First-principles data

tetragonal Sr<sub>2</sub>In<sub>5</sub>Ga<sub>3</sub> [P-4m2] was studied in DFT-r2SCAN, where its free-carrier plasma energy without interband screening equals 3.76 eV, its minimum unscreened plasma energy over polarizations equals 2.04 eV, its lowest-energy plasmon equals 11.51 eV, its Q<sub>LSP</sub> (−ε′/ε″) at 633 nm equals 0.07, its solar energy absorption of an opaque layer equals 36 % and its visible light transmittance of a 10 nm film equals 16 %.